First-principles data

- wurtzite AlN (P63mc), Ca on Al's site next to Ge on Al's site, charge -1, spin 1/2, about C1 symmetry, nucleus: Ge with 4 N at 1.88 to 2.01 Å, part of the defect and with the most spin: DFT-HSE06 (remark: this charge is never the stable one; the isotropic part lacks core polarization) isotropic ⁷³Ge hyperfine constant -479 MHz, anisotropic ⁷³Ge hyperfine coupling constant b (A∥ = a + 2b) -10.2 MHz
- antipolar orthorhombic (Pbca) HfO2 with Sc on 6.25% of the cation sites and compensating vacancies on 1.56% of the O sites, clamped to the polar phase's (111) plane at -1% biaxial strain, in its own lowest orientation, one quasi-random Hf30Sc2O63 cell: DFT-PBEsol (remark: not checked against measurements) energy above the polar Pca2_1 film -17.0 meV per formula unit
- (0001)-oriented hexagonal La₂O₃ with a hydroxylated surface (OH coverage: 10.0 nm⁻²), band of the O-H stretch of weakly hydrogen-bonded OH bonded to three La (the higher in wavenumber of 2 such; one mode per cell), 1.2 nm² cell: rev-vdW-DF2 (remark: not checked against measurements; one of several forms of this termination) IIR per cell (E ⊥ surface) 5.7 km/mol
- amorphous Ga-Zn oxide (Ga:Zn = 1:5), Zn atom (bonded to 4 O at 1.95 to 1.99 Å) (the higher in coupling of 2 such), defect-free, quenched sample 7: r²SCAN with semicore states (remark: such values missed their lab check; a learned potential made the glass) C_Q (e²qQ/h) of ⁶⁷Zn 14.9 MHz
- Ti₂N (P4₂/mnm, no. 136), Ga in solid solution, rich limits set by the pure elements or spontaneous vacancies, ignoring other compounds: RPBE on r²SCAN geometries (remark: not checked against measurements) Q_int (equilibrium, Ti-rich, from the most stable site) 1.46 eV, Q_int (equilibrium, N-rich, from the most stable site) 2.74 eV
- In-Zn-O in the amorphous phase (In:Zn at. ratio 5:1), O atom (bonded to 3 In and 1 Zn; to 4 In without the defect; 2.57 Å from the defect) at interstitial H (charge -1; as H on metal; nearest metals In at 1.8 Å, In at 2.3 Å, In at 2.5 Å, In at 3.1 Å and In at 3.1 Å): LAK on r²SCAN geometries (remark: such values missed their lab check; a learned potential made the glass; usually not the lowest form at this charge; includes a lasting rearrangement of the glass; the sign means little, as η is near 1) ¹⁷O QCC (C_Q) 3.24 MHz
- OH⁻-mediated Al–N bond scission in the AlN model cluster AlF₂(H₂O)-NHAl(OH)₂(H₂O) in water, 3 further explicit waters, etchant at 1 mol/L, hydrolysis: ωB97M-V/SMD//B3LYP-D4 (remark: this method missed its lab check; includes the metal's uptake of water; the metal may hold too few waters; forms with a further bridge, which can be much lower, were left out) ΔE_elec of the reactant complex vs. separated reactants -149.0 kJ mol⁻¹, transition-state electronic energy for Al–N bond cleavage relative to separated reactants -95.6 kJ mol⁻¹, ΔE_elec of the product complex vs. separated reactants -179.4 kJ mol⁻¹
- GaAl₇N₈ (Cm, no. 8), platinum at an interstitial site (Ptᵢ), an ordered alloy, with the pure elements as reservoirs: DFT-HSE06 (remark: a lower state may be missing; a hybrid suits this metal reservoir poorly; not checked against measurements) formation energy at the VBM for charge state +4 2.98 eV, formation energy at the VBM for charge state +3 3.53 eV, formation energy at the VBM for charge state +2 4.50 eV, formation energy at the VBM for charge state +1 5.53 eV, formation energy at the VBM for charge state -1 11.80 eV, formation energy at the VBM for charge state -2 16.45 eV